formula; functional; remark; electron barrier [eV]; hole barrier [eV]
MoTe2 monolayer/Mo (100); r2SCAN+rVV10 with HSE06 band edges; "the sheet didn't stay whole; this method failed a lab check: a barrier's change between two contacts, against spectra"; 0.92; 0.456
interface between Er3Si5 and Si (110), with Ge segregated at the interface; r2SCAN with HSE06 band edges; "this method failed its lab check; 4f levels left out"; 0.65; 0.47